Computed values

r2SCAN gives LaZrNO2 [I212121] an E_f of -3.1 eV/atom.
HSE06@PBE predicts that a nanosheet of ZnGeBr6 has a computed direct band gap of 2.630 eV.